the gas-phase electron–Nb(O)H collision process yielding the NbO⁺ fragment ion, a neutral H atom and 2 free electrons was studied in PBE0-D3(BJ)//ωB97X-D3(BJ) (remark: not checked against measurements), where its thermodynamic energy threshold E_thr at 0 K equals 9.84 eV.